DFT results

Crystal & Symmetry & Case & Method & Remark & Result \\
\hline
2H-WS₂ & P6₃/mmc & V(S)–Nb(W) center, 2H polytype, at the measured lattice, charge -1, atom: Nb with 5 S at 2.42 to 2.44 Å and 2 W at 3.05 Å, part of the defect & HSE06 ΔSCF on r²SCAN geometries & such values missed their lab check, which had only other elements & core-level Nb 3d binding-energy shift (relative to Nb on W's site at charge -1) 0.07 eV \\
baddeleyite (ZrO₂) & - & Oᵢ–Nb(Zr) center, charge -1, atom: Nb with 8 O at 1.94 to 2.48 Å, part of the defect & HSE06 ΔSCF on r²SCAN geometries & such values missed their lab check, which had only other elements & core-level Nb 3d binding-energy shift (relative to Nb on Zr's site at charge +1) -0.76 eV \\
2H-MoS₂ & - & Nb(Mo)–N(S) center, 2H polytype, at the measured lattice, charge 0, atom: Nb with 1 N at 2.02 Å and 5 S at 2.46 to 2.49 Å, part of the defect & HSE06 ΔSCF on r²SCAN geometries & such values missed their lab check, which had only other elements & core-level Nb 3d binding-energy shift (relative to Nb on Mo's site at charge -1) 0.52 eV \\